ordered MgSe0.25Te0.75 in P-4m2 by PBEsol → lattice constant a 4.498 Å, lattice constant c 12.44 Å
rock-salt AlAs by PBE → lattice constant a 5.308 Å, density 4.527 g/cm³, mean distance to the nearest neighbour 2.654 Å, mean distance from Al to its 6 nearest neighbours 2.654 Å; vs expt.: AlAs (zincblende, F-43m): density 3.76 g/cm³